Computed values

| compound | space group | system | method | result |
|---|---|---|---|---|
| V3In2O8 | P4bm | - | PBE+U | maximum atom-resolved spin moment 1.030 Bohr magnetons |
| Ga2TeSe | P-6m2 | - | PBE+D3(BJ) | wavenumber of the lowest-lying optical phonon at the Brillouin zone centre (negative if imaginary) 22.34 1/cm |
| ordered Hf₀.₅Zr₀.₅Se₂ | Pmmn | - | DFT (PBEsol) | calculated bandgap 0.2 eV |
| HfTiCSi | R3m | +1.5% biaxial strain in the (0001) plane | r2SCAN meta-GGA | V/N 15 Å³/atom |
| indium niobium sulfide InNbS₄ | P6̄m2 | (0001) biaxial strain, ε_∥ = +2.4%, ε_⊥ = 0 | PBE+D3(BJ) | calculated bandgap 0.0 eV |
| Hf1 Se8 Si2 Zr1 | C222 | - | DFT (PBEsol) | heat of formation -0.6 eV/atom |
| Al4 As2 P1 Sb1 | Pm | uniaxial strain ε = +2.4% along [001] | DFT-LDA | elastic strain energy 4.340 meV atom⁻¹; uniaxial stress (tension positive) 2.485 GPa |
| Cd2 S3 Se1 Zn2 | Pm | - | PBE+D3 | effective mass of electrons 0.12 m₀ |